compound & system & theory & remark & local magnetic moment on the Ni solute [Bohr magnetons] \\
\hline
Ni-decorated Σ11 (113)[1-10] STGB of FCC Rh & substitutional at Rh site, 8.35 solute atoms/nm² & r2SCAN & the functionals differ on the solute's moment & 0.88 \\